First-principles data

trigonal PaNa$_{2}$Br$_{6}$ (space group P$\bar{3}$1c) was studied in r2SCAN+rVV10, where its principal component of the electric field gradient at the bromine site equals 5.32 ×10²¹ V/m², its (V$_{xx}$ − V$_{yy}$)/V$_{zz}$ at the Br site equals 0.20, its unsigned quadrupole coupling constant (QCC) of Br equals 39.7 MHz and its highest NQR transition frequency for Br equals 20.0 MHz.
Within r²SCAN, tetragonal SnGa$_{4}$Au$_{3}$Ba$_{2}$ (space group P$\bar{4}$m2) is found to have a heat of formation of -0.60 eV per atom.
Within r²SCAN, hexagonal Pt$_{2}$NaS$_{3}$ (space group P6$_{3}$mc) is found to have a convex hull distance ΔE$_{hull}$ of 0.0 meV/atom, an atomization energy per atom of 4.29 eV per atom, a theoretical density of 6.86 g/cm3 and a formation energy per atom including spin-orbit coupling of -0.724 eV per atom.
rhombohedral DyCe$_{3}$Rb$_{4}$S$_{8}$ (space group R$\bar{3}$m) was studied in r2SCAN+rVV10, where its convex hull distance ΔE$_{hull}$ equals 5 meV/atom, its theoretical density equals 4.24 g/cm3 and its total magnetic moment without the Dy 4f contribution equals 1 μB per formula unit.
tetragonal CuTiP$_{2}$ (space group P4/nmm) was studied in r²SCAN, where its absorptive part of the interband relative permittivity at 3 eV equals 15 and its absorptive part of the interband relative permittivity at 5 eV equals 12.
Within r2SCAN+rVV10, orthorhombic BiSr$_{2}$BaNa$_{3}$As$_{2}$ (space group Amm2) is found to have a number of electrons in occupied 5p states per Ba atom of 6.0, an occupied Ba 5p band centre relative to the VBM of -13.53 eV, a number of electrons in occupied 6s states per Bi atom of 1.8, an occupied Bi 6s band centre relative to the VBM of -9.93 eV, a number of electrons in occupied 6p states per Bi atom of 4.8 and an occupied Bi 6p band centre relative to the VBM of -1.35 eV.
monoclinic Be$_{2}$SrTl$_{2}$F$_{8}$ (space group C2) was studied in HSE06, where its computed smallest direct band-gap energy E$_{g}$,dir equals 6.01 eV, its computed electronic band gap E$_{g}$ with SOC included equals 5.46 eV and its computed minimum vertical band gap in the presence of SOC equals 5.64 eV.
monoclinic Zn$_{2}$PtBa$_{2}$ (space group C2/m) was studied in r²SCAN, where its mean Ba Bader volume equals 30.5 Å^3, its mean Pt Bader volume equals 32.6 Å^3 and its mean Zn Bader volume equals 27.9 Å^3.
Within r²SCAN, tetragonal Zn$_{4}$Cu$_{8}$Ba (space group I4/mmm) is found to have a ratio of absorption cross-section to particle volume for a small sphere suspended in water at wavelengths of 400 to 700 nm of 21 μm²/μm³ and a ratio of absorption cross-section to particle volume for a small sphere suspended in water at wavelengths of 700 to 1350 nm of 3.1 μm²/μm³.
Within r²SCAN, Ti5VFe4 (space group P4/mmm) is found to have a bulk modulus B of 177 GPa.
Within HSE06, monoclinic PaCeBa$_{2}$Sb$_{4}$ (space group P2/m) is found to have a computed smallest direct band-gap energy E$_{g}$,dir of 0.40 eV.
monoclinic MgCaSrSi$_{2}$O$_{7}$ (space group P2$_{1}$) was studied in r²SCAN, where its C44 equals 60.4 GPa, its C55 equals 40.8 GPa, its C66 equals 33.0 GPa, its C15 equals 4.2 GPa, its C25 equals 2.0 GPa and its C35 equals -0.3 GPa.
Within r²SCAN, monoclinic Ga$_{2}$Zn$_{5}$La$_{5}$ (space group C2/m) is found to have an unscreened Drude ħω_p of 2.16 eV, a lowest principal unscreened plasma frequency of 1.92 eV, a first (lowest) plasmon energy of 12.03 eV, a Q$_{LSP}$ (−ε′/ε″) at 633 nm of 0.17, a fraction of incident sunlight absorbed by an opaque specimen of 41 % and a visible light transmission (VLT) through a 10 nm film of 27 %.
Within r2SCAN+rVV10, triclinic Ag$_{2}$RbAsCl$_{8}$ (space group P$\bar{1}$) is found to have a computed band gap of 0.00 eV.
Within r²SCAN, monoclinic Ga$_{5}$ZnAg (space group C2/c) is found to have a number of electrons in occupied 4p states per Ga atom of 2.1 and a normalized first moment of the occupied Ga 4p projected density of states about E$_{F}$ of -3.88 eV.
Within r²SCAN, Cs2Pb2TeSe2 (space group C2/m) is found to have an E$_{g}$ (r2SCAN, no SOC) of 0.48 eV.